Within HSE06 ΔSCF on r²SCAN+rVV10 geometries, an F atom (in F5Mo; bonded to Mo; one of 2 alike) of the adsorbed product of the step MoF6 → MoF5* + F* on bare α-Al2O3(0001) (coverage 0.73 per nm²) (remark: not checked against measurements; the product may have lower forms; less sure, as electrons probably drifted into a level that the hole pulls down) is found to have a ΔBE(F 1s) vs. F bonded to Mo in MoF6(g) of -3.44 eV.

Within HSE06 ΔSCF on r²SCAN geometries, F_i in monoclinic HfO2 (charge -1, atom: F with 3 Hf at 2.14 to 2.46 Å and 6 O at 2.25 to 2.58 Å, part of the defect) (remark: such values missed their lab check, which had only other elements) is found to have a F 1s core-level binding energy shift relative to substitutional F on the O site in charge state +1 of -2.28 eV.

Within HSE06 ΔSCF on r²SCAN geometries, the C_Si-F_O complex in α-quartz SiO2 (charge -1, atom: F with 1 Si at 1.66 Å, part of the defect) (remark: such values missed their lab check, which had only other elements) is found to have a F 1s core-level binding energy shift relative to substitutional F on the O site in charge state +1 of -6.44 eV.